Computed values

According to GGA-PBEsol, ordered W0.5Mo0.5O3 [Pmm2, No. 25] has a lattice parameter a of 3.766 Å, a lattice parameter b of 7.489 Å, a c-axis length of 3.952 Å, a density of 5.598 g/cm³, an average nearest-neighbour interatomic distance of 1.818 Å and a smallest first-neighbour distance of tungsten of 1.766 Å.
According to GGA-PBE, BaYbPBr [R3m, No. 160] (-1.2% uniaxial strain along [0001]) has a lattice parameter a of 4.458 Å, a c-axis length of 22.28 Å, a density of 5.473 g/cm³, an average nearest-neighbour interatomic distance of 3.036 Å, a smallest first-neighbour distance of ytterbium of 2.899 Å and a maximum distance from Yb to its first-shell neighbors of 3.219 Å.
At the PBE+U level, HgMnF5 [P21/c, No. 14] shows a lattice parameter a of 5.187 Å, a lattice parameter b of 10.27 Å, a c-axis length of 8.212 Å and an angle β between the conventional lattice vectors a and c of 99.90 degrees.
At the PBE+D3(BJ) level, Pb2SiGeN4 [P3m1] (-1% biaxial strain in the (0001) plane) shows a lattice parameter a of 3.150 Å, a c-axis length of 14.42 Å, a density of 7.654 g/cm³, an average nearest-neighbour interatomic distance of 1.927 Å, a smallest first-neighbour distance of lead of 2.249 Å and a maximum distance from Pb to its first-shell neighbors of 2.253 Å.
According to r2SCAN meta-GGA, PbHfO3 [Amm2, No. 38] (-1.2% biaxial strain in the (100) plane) has a lattice parameter a of 4.140 Å, a lattice parameter b of 5.758 Å, a c-axis length of 5.854 Å, a density of 10.32 g/cm³, an average nearest-neighbour interatomic distance of 2.098 Å and a smallest first-neighbour distance of oxygen of 2.001 Å.
According to GGA-PBEsol, Fe3Co2Mn [P-3m1, No. 164] (+1% biaxial strain in the (0001) plane) has a lattice parameter a of 3.993 Å, a c-axis length of 4.812 Å, a density of 8.504 g/cm³, an average nearest-neighbour interatomic distance of 2.403 Å, a smallest first-neighbour distance of cobalt of 2.402 Å and a maximum distance from Co to its first-shell neighbors of 2.442 Å.
At the r2SCAN meta-GGA level, ScPb2NbO6 [Amm2, No. 38] (-0.5% biaxial strain in the (001) plane) shows a lattice parameter a of 8.023 Å, a lattice parameter b of 5.812 Å, a c-axis length of 5.969 Å, a density of 7.735 g/cm³, an average nearest-neighbour interatomic distance of 2.032 Å and a smallest first-neighbour distance of oxygen of 1.857 Å.
At the GGA-PBEsol level, Ba2ZrSnO6 [P4/mmm, No. 123] (at 5 GPa) shows a lattice parameter a of 4.126 Å, a c-axis length of 8.188 Å, a density of 6.916 g/cm³, an average nearest-neighbour interatomic distance of 2.219 Å and an average nearest-neighbor distance at the 6-coordinate Zr site of 2.063 Å.
At the GGA-PBE level, Pt3NiSi4 [Pmc21, No. 26] (-1.5% biaxial strain in the (001) plane) shows a lattice parameter a of 3.504 Å, a lattice parameter b of 11.71 Å, a c-axis length of 5.606 Å, a density of 10.92 g/cm³, an average nearest-neighbour interatomic distance of 2.377 Å and a smallest first-neighbour distance of nickel of 2.345 Å.
According to GGA-PBEsol, ordered SrZr0.5Ti0.5O3 [P4/mmm, No. 123] has a lattice parameter a of 4.029 Å, a c-axis length of 7.990 Å, a density of 5.253 g/cm³ and an average nearest-neighbour interatomic distance of 2.130 Å.
According to GGA-PBE, TiWSi4 [Amm2, No. 38] (+1.6% biaxial strain in the (001) plane) has a lattice parameter a of 3.956 Å, a lattice parameter b of 3.435 Å, a c-axis length of 12.77 Å, a density of 6.586 g/cm³, an average nearest-neighbour interatomic distance of 2.590 Å and a smallest first-neighbour distance of titanium of 2.663 Å.
At the r2SCAN meta-GGA level, Cs2NaBiI6 [Fm-3m] (-1.5% biaxial strain in the (111) plane) shows a lattice parameter a of 12.30 Å, a density of 4.499 g/cm³, an average nearest-neighbour interatomic distance of 3.310 Å, a smallest first-neighbour distance of bismuth of 3.056 Å, a maximum distance from Bi to its first-shell neighbors of 3.056 Å and an out-of-plane strain normal to (111) of 1.487 %.